DFT results

HSE06 on r2SCAN geometries predicts that an In atom (bonded to 6 O at 2.05 to 2.32 Å) in amorphous In-Ga-Zn oxide (In:Ga:Zn = 1:3:2) (defect-free, quenched sample 6) (remark: such values missed their lab check, which had only other elements; a learned potential made the glass) has a ¹¹⁵In NQCC (C_Q) of 221 MHz.

LAK on r2SCAN geometries gives an In atom (bonded to 5 O and 1 H; to 6 O without the defect; 2.09 Å from the defect) at an O vacancy holding one H (charge +1; as H on metal; the missing O was bonded to 2 In, 1 Ga and 1 Zn; nearest metals Ga at 1.9 Å, In at 2.3 Å, Zn at 2.5 Å, In at 2.7 Å and In at 3.9 Å) in amorphous In-Ga-Zn-O (In:Ga:Zn = 4:1:1) (remark: such values missed their lab check, which had only other elements; a learned potential made the glass; the sign means little, as η is near 1) a ¹¹⁵In NQCC (C_Q) of -166 MHz.

DFT (r2SCAN) predicts that an In atom (bonded to 6 O at 2.10 to 2.28 Å) in amorphous In-Ga oxide (In:Ga = 3:1) (defect-free, quenched sample 5) (remark: such values missed their lab check, which had only other elements; a learned potential made the glass) has a ¹¹⁵In NQCC (C_Q) of -193 MHz and an EFG asymmetry parameter η of 0.41.

LAK on r2SCAN geometries gives an In atom (bonded to 4 O; to 5 O without the defect; 2.50 Å from the defect) at an O vacancy (charge +2; the missing O was bonded to 3 In; nearest metals In at 1.8 Å, In at 2.4 Å, In at 2.5 Å, In at 3.2 Å and In at 3.3 Å) in amorphous In-Ga-Zn-O (In:Ga:Zn = 10:1:1) (remark: such values missed their lab check, which had only other elements; a learned potential made the glass) a ¹¹⁵In NQCC (C_Q) of -310 MHz.

HSE06 on r2SCAN geometries predicts that an In atom (bonded to 4 O at 2.01 to 2.14 Å) in amorphous In-Ga oxide (In:Ga = 1:5) (defect-free, quenched sample 7) (remark: such values missed their lab check, which had only other elements; a learned potential made the glass) has a ¹¹⁵In NQCC (C_Q) of -352 MHz.

HSE06 on r2SCAN geometries gives an In atom (bonded to 6 O; to 5 O without the defect; 2.70 Å from the defect) at interstitial H (charge +1; as a hydroxyl; nearest metals Ga at 2.4 Å, In at 2.6 Å, Ga at 2.7 Å, In at 2.7 Å and Ga at 2.8 Å) in amorphous oxide of In and Ga in the atomic ratio 2:1 (remark: such values missed their lab check, which had only other elements; a learned potential made the glass) a ¹¹⁵In NQCC (C_Q) of 318 MHz.

HSE06 on r2SCAN geometries predicts that an In atom (bonded to 5 O; 2.86 Å from the defect) at an O vacancy (charge +2; the missing O was bonded to 1 In and 3 Zn; nearest metals Zn at 2.0 Å, Zn at 2.1 Å, Zn at 2.5 Å, In at 2.8 Å and In at 2.9 Å) in amorphous In-Zn oxide (In:Zn = 1:2) (remark: such values missed their lab check, which had only other elements; a learned potential made the glass; includes a lasting rearrangement of the glass; the sign means little, as η is near 1) has a ¹¹⁵In NQCC (C_Q) of -171 MHz.

LAK on r2SCAN geometries gives an In atom (bonded to 4 O; to 5 O without the defect; 2.77 Å from the defect) at an O vacancy (charge +2; the missing O was bonded to 3 In; nearest metals In at 2.3 Å, In at 2.5 Å, In at 2.8 Å, In at 3.2 Å and In at 3.2 Å) in amorphous In-Zn oxide (In:Zn = 5:1) (remark: such values missed their lab check, which had only other elements; a learned potential made the glass) a ¹¹⁵In NQCC (C_Q) of 306 MHz.

HSE06 on r2SCAN geometries predicts that an In atom (bonded to 5 O and 1 H; to 6 O without the defect; 2.17 Å from the defect) at an O vacancy holding two H (charge 0; as two H on metals; the missing O was bonded to 1 In, 1 Ga and 2 Zn; nearest metals Zn at 1.9 Å, Zn at 2.0 Å, In at 2.2 Å, Ga at 2.3 Å and Ga at 3.6 Å) in amorphous In-Ga-Zn-O (In:Ga:Zn = 1:4:1) (remark: such values missed their lab check, which had only other elements; a learned potential made the glass; includes a lasting rearrangement of the glass) has a ¹¹⁵In NQCC (C_Q) of 357 MHz.

DFT (r2SCAN) gives an In atom (bonded to 6 O at 2.06 to 2.55 Å) in amorphous In-Zn oxide (In:Zn = 1:5) (defect-free, quenched sample 3) (remark: such values missed their lab check, which had only other elements; a learned potential made the glass) a ¹¹⁵In NQCC (C_Q) of 180 MHz and an EFG asymmetry parameter η of 0.68.

LAK on r2SCAN geometries predicts that an In atom (bonded to 5 O; to 6 O without the defect; 3.63 Å from the defect) at an O vacancy holding one H (charge +1; as H on metal; the missing O was bonded to 1 In and 3 Zn; nearest metals Zn at 2.0 Å, In at 2.2 Å, Zn at 2.3 Å, In at 3.0 Å and Zn at 3.1 Å) in amorphous oxide of In and Zn in the atomic ratio 1:1 (remark: such values missed their lab check, which had only other elements; a learned potential made the glass; includes a lasting rearrangement of the glass) has a ¹¹⁵In NQCC (C_Q) of 353 MHz.

LAK on r2SCAN geometries gives an In atom (bonded to 5 O; 2.44 Å from the defect) at interstitial H (charge +1; as a hydroxyl; nearest metals Ga at 2.3 Å, In at 2.4 Å, In at 2.6 Å, Ga at 2.7 Å and In at 2.9 Å) in amorphous oxide of In and Ga in the atomic ratio 1:2 (remark: such values missed their lab check, which had only other elements; a learned potential made the glass) a ¹¹⁵In NQCC (C_Q) of -185 MHz.

HSE06 on r2SCAN geometries gives an In atom (bonded to 5 O; 2.20 Å from the defect) at an O vacancy (charge +2; the missing O was bonded to 1 In and 2 Zn; nearest metals Zn at 2.2 Å, In at 2.2 Å, Zn at 2.2 Å, Zn at 2.5 Å and Zn at 2.8 Å) in amorphous oxide of In and Zn in the atomic ratio 1:3 (remark: such values missed their lab check, which had only other elements; a learned potential made the glass) a ¹¹⁵In NQCC (C_Q) of -234 MHz.

HSE06 on r2SCAN geometries predicts that an In atom (bonded to 5 O at 1.98 to 2.47 Å) in amorphous In-Ga-Zn oxide (In:Ga:Zn = 2:3:1) (defect-free, quenched sample 6) (remark: such values missed their lab check, which had only other elements; a learned potential made the glass) has a ¹¹⁵In NQCC (C_Q) of -427 MHz.

LAK on r2SCAN geometries predicts that an In atom (bonded to 5 O; to 6 O without the defect; 2.81 Å from the defect) at an O vacancy (charge 0; the missing O was bonded to 4 In; nearest metals In at 2.0 Å, In at 2.1 Å, In at 2.3 Å, In at 2.8 Å and In at 3.4 Å) in am-In2O3 (remark: such values missed their lab check, which had only other elements; a learned potential made the glass; the structure isn't a minimum in HSE06; it may ionize in a larger cell; the sign means little, as η is near 1) has a ¹¹⁵In NQCC (C_Q) of 52 MHz.

HSE06 on r2SCAN geometries predicts that an In atom (with a share of the trapped electrons; neighbours O at 2.13, 2.13, 2.28 and 2.31 Å; nearest metal In at 2.91 Å; 1.91 Å from the defect) at an O vacancy with one H 3.4 Å away (charge -1; as H on metal; the missing O was bonded to 2 In, 1 Ga and 1 Zn; the metals nearest to the vacant site are In at 1.9 Å, In at 1.9 Å, In at 2.5 Å, Zn at 2.5 Å and Ga at 3.3 Å) in amorphous In-Ga-Zn-O (In:Ga:Zn = 3:1:1) (remark: such values missed their lab check, which had only other elements; a learned potential made the glass; metals trap two of the electrons, and in HSE06 such forms are almost never as stable as charge +1) has a ¹¹⁵In NQCC (C_Q) of -337 MHz and an EFG asymmetry parameter η of 0.54.

DFT (r2SCAN) gives an In atom (bonded to 6 O; 2.81 Å from the defect) at an O vacancy holding two H (charge 0; as two H on metals; the missing O was bonded to 4 In; nearest metals In at 1.9 Å, In at 2.1 Å, In at 2.4 Å, In at 2.6 Å and In at 3.4 Å) in amorphous oxide of In and Zn in the atomic ratio 2:1 (remark: such values missed their lab check, which had only other elements; a learned potential made the glass) a ¹¹⁵In NQCC (C_Q) of 135 MHz and an EFG asymmetry parameter η of 0.86.

LAK on r2SCAN geometries predicts that an In atom (bonded to 5 O; to 6 O without the defect; 2.17 Å from the defect) at an O vacancy (charge +2; the missing O was bonded to 2 In and 1 Zn; nearest metals In at 2.2 Å, In at 2.3 Å, Zn at 2.5 Å, Zn at 2.9 Å and Ga at 3.5 Å) in amorphous In-Ga-Zn-O (In:Ga:Zn = 2:1:2) (remark: such values missed their lab check, which had only other elements; a learned potential made the glass) has a ¹¹⁵In NQCC (C_Q) of 220 MHz.

HSE06 on r2SCAN geometries gives an In atom (neighbours O at 2.09, 2.10, 2.11, 2.24 and 2.42 Å; nearest metal Ga at 3.05 Å; 3.4 Å from the defect) at interstitial H (charge +1; as a hydroxyl; nearest metals Zn at 2.4 Å, Zn at 2.4 Å, Zn at 2.7 Å, In at 2.8 Å and Ga at 2.9 Å) in low-density amorphous InGaZnO4 (5.24 g/cm³) (remark: such values missed their lab check, which had only other elements; a learned potential made the glass; includes a lasting rearrangement of the glass) a ¹¹⁵In NQCC (C_Q) of 378 MHz and an EFG asymmetry parameter η of 0.34.

DFT (r2SCAN) gives an In atom (bonded to 6 O at 2.08 to 2.27 Å) in amorphous In-Ga-Zn oxide (In:Ga:Zn = 2:1:3) (defect-free, quenched sample 5) (remark: such values missed their lab check, which had only other elements; a learned potential made the glass) a ¹¹⁵In NQCC (C_Q) of 200 MHz and an EFG asymmetry parameter η of 0.19.

LAK on r2SCAN geometries gives an In atom (bonded to 5 O; to 6 O without the defect; 3.72 Å from the defect) at interstitial H (charge -1; as H on metal; nearest metals Zn at 1.6 Å, In at 1.9 Å, Ga at 2.5 Å, Ga at 3.0 Å and Ga at 3.4 Å) in amorphous In-Ga-Zn-O (In:Ga:Zn = 1:1:2) (remark: such values missed their lab check, which had only other elements; a learned potential made the glass; usually not the lowest form at this charge; includes a lasting rearrangement of the glass) a ¹¹⁵In NQCC (C_Q) of -234 MHz.

DFT (r2SCAN) gives an In atom (bonded to 5 O at 2.07 to 2.25 Å) in amorphous In-Ga-Zn-O (In:Ga:Zn = 2:1:1) (melt-quench model no. 8, without defects) (remark: such values missed their lab check, which had only other elements; a learned potential made the glass) a ¹¹⁵In NQCC (C_Q) of 129 MHz and an EFG asymmetry parameter η of 0.64.

HSE06 on r2SCAN geometries gives an In atom (bonded to 6 O; 3.21 Å from the defect) at an O vacancy holding one H (charge -1; as H on metal; the missing O was bonded to 3 In and 1 Zn; nearest metals In at 1.6 Å, In at 2.0 Å, Zn at 2.1 Å, In at 2.7 Å and In at 3.4 Å) in amorphous In-Ga-Zn-O (In:Ga:Zn = 5:1:3) (remark: such values missed their lab check, which had only other elements; a learned potential made the glass; it may ionize in a larger cell; metals trap two of the electrons, and in HSE06 such forms are almost never as stable as charge +1) a ¹¹⁵In NQCC (C_Q) of -194 MHz.

LAK on r2SCAN geometries gives an In atom (bonded to 4 O; to 5 O without the defect; 3.87 Å from the defect) at an O vacancy (charge +2; the missing O was bonded to 1 In and 2 Ga; nearest metals Ga at 2.1 Å, In at 2.3 Å, Ga at 2.4 Å, Ga at 3.0 Å and In at 3.5 Å) in amorphous oxide of In and Ga in the atomic ratio 1:1 (remark: such values missed their lab check, which had only other elements; a learned potential made the glass) a ¹¹⁵In NQCC (C_Q) of 307 MHz.

HSE06 on r2SCAN geometries predicts that an In atom (bonded to 5 O at 2.06 to 2.27 Å) in amorphous In-Ga-Zn oxide (In:Ga:Zn = 1:1:4) (defect-free, quenched sample 6) (remark: such values missed their lab check, which had only other elements; a learned potential made the glass) has a ¹¹⁵In NQCC (C_Q) of -323 MHz.

HSE06 on r2SCAN geometries gives an In atom (bonded to 6 O; 2.79 Å from the defect) at interstitial H (charge +1; as a hydroxyl; nearest metals Zn at 2.4 Å, In at 2.5 Å, Zn at 2.7 Å, In at 2.8 Å and Ga at 2.8 Å) in amorphous In-Ga-Zn-O (In:Ga:Zn = 3:1:2) (remark: such values missed their lab check, which had only other elements; a learned potential made the glass) a ¹¹⁵In NQCC (C_Q) of -224 MHz.